Q: What does r²SCAN give for LiRh3Ga2 (space group No. 65)?
A: The bulk modulus B0 is 173 GPa.

Task: estimate the r²SCAN result for a neutral La vacancy in CaLa2Mg3Ag3As6 (space group P31m).
Answer: net magnetic moment of the vacancy supercell relative to the pristine supercell 0.00 μB

Task: estimate the G0W0 with spin-orbit coupling result for HgZn2BeTe4 (space group No. 121).
Answer: calculated energy gap 2.0 eV

Q: What does HSE give for Ge20Si3 (space group Pm-3n)?
A: The atomic volume is 25 Å3/atom.

Q: What does GGA-PBEsol give for Ag2Ti4O9 (space group No. 165)?
A: The enthalpy of formation is -2.5 eV atom⁻¹.

Q: What does r²SCAN give for interstitial N in La5Si4 (space group P6/mmm)?
A: The binding energy of a single interstitial N atom is 2.83 eV, the excess volume of the cell with one added N atom over the pristine cell is 3.3 Å3 and the difference in total cell magnetic moment (with minus without one interstitial N atom) is -0.97 μB.

Task: estimate the r²SCAN result for KF (potassium fluoride) (space group No. 216).
Answer: net spin moment 0.0 Bohr magnetons per atom

Q: What does GGA-PBEsol give for Ta35WN18 (space group No. 8)?
A: The net spin moment is 0.0 Bohr magnetons per atom.

Task: estimate the r²SCAN result for GdCu11(PO4)4 (space group Pm).
Answer: enthalpy of formation -1.5 eV atom⁻¹

Q: What does r²SCAN+rVV10 give for BaSc10In8Hf2Se24 (space group No. 166) (without spin polarization)?
A: The enthalpy of formation is -1.5 eV atom⁻¹.

Q: What does the Wannier-Mott model (on r²SCAN's masses and permittivity) give for Na3As (trisodium arsenide) (space group No. 185) (remark: by the Wannier-Mott model)?
A: The calculated exciton binding energy included in the optical gap is 0.02 eV.

Q: What does r²SCAN give for keithconnite (Pd20Te7) (remark: −1.41 eV on another face)?
A: The r2SCAN Ead(CO) is -1.84 eV.

Q: What does r²SCAN give for TaNbSi (space group No. 69)?
A: The bulk modulus B0 is 215 GPa.

Q: What does r²SCAN give for the FeAl3Si2(1 1 0) surface (space group No. 60) (remark: on the first side of (110), with the saddle 0.53 eV below the gas)?
A: The r2SCAN E_act for surface dissociation of NH3 (gas-phase initial state) is 0.00 eV.

Q: What does r²SCAN+rVV10 give for Pt33Te31 (space group R3m) (no spin)?
A: The enthalpy of formation is -0.3 eV atom⁻¹.

Task: estimate the r²SCAN result for Zr5Zn4 (space group No. 229).
Answer: net spin moment 0.0 Bohr magnetons per atom

Q: What does r²SCAN+rVV10 give for K2TeOF4 (space group Cmcm)?
A: The enthalpy of formation is -2.5 eV atom⁻¹.

Q: What does r²SCAN give for Pb2HfO4 (space group No. 41)?
A: The enthalpy of formation is -2.2 eV atom⁻¹.

Q: What does r²SCAN+rVV10 give for the (110) surface of Rh9As8 (space group Fm-3m)?
A: The work function φ is 4.8 eV.

Task: estimate the r²SCAN result for WPt3 (space group Cm).
Answer: bulk modulus B0 301 GPa

Task: estimate the r²SCAN result for the Ti3O(20-23) surface (space group No. 180).
Answer: work function φ 3.0 eV

Task: estimate the r²SCAN+rVV10 result for the CsAcO2(0001) surface (space group No. 194) (remark: may be polar).
Answer: specific surface energy 1.4 J m-2

Q: What does r²SCAN give for the AgInGeSe2S2(0 1 1) surface (space group No. 5) (remark: may be polar)?
A: The specific surface energy is 0.5 J m-2.

Q: What does r²SCAN give for Li3Ca3Y3Mg17Zn3H (space group No. 160) (without spin polarization)?
A: The mass per unit volume is 2.48 g/cc, the E_coh is 2.11 eV atom⁻¹ and the density of states at the Fermi level is 0.496 per eV per atom.

Task: estimate the r²SCAN result for RaGe (space group P212121).
Answer: net spin moment 0.0 Bohr magnetons per atom

Q: What does HSE give for Zn2TiO4 (space group Pnma)?
A: The net spin moment is 0.0 Bohr magnetons per atom.

Task: estimate the r²SCAN result for PaNTe (space group P4/nmm).
Answer: net spin moment 0.0 Bohr magnetons per atom

Q: What does r²SCAN give for Sr4SnSe2S3 (space group No. 44)?
A: The mass per unit volume is 4.20 g/cc, the energy above the convex hull of competing phases is 40 meV/atom and the E_coh is 4.44 eV atom⁻¹.

Task: estimate the B3LYP result for Rh15(B6AsO18)(BO3)10 (space group No. 148).
Answer: calculated fundamental gap including spin–orbit effects 3.05 eV, mass per unit volume 5.71 g/cc and energy above the convex hull of competing phases 23 meV/atom

Task: estimate the r²SCAN result for HfTa2B2 (space group No. 136).
Answer: net spin moment 0.0 Bohr magnetons per atom

Q: What does r²SCAN give for Sm2Pt2O7 (space group Fd-3m)?
A: The mass per unit volume is 9.65 g/cc and the energy above the convex hull of competing phases is -100 meV/atom.

Q: What does an optimally tuned hybrid (PBE-based) give for BPH (space group No. 8)?
A: The calculated Eg^dir − Eg (optimally tuned hybrid) is 0.09 eV, the tuned short-range Hartree–Fock exchange fraction is 25.6 % and the second central moment of the Wannier function used in the tuning procedure is 2.76 Å².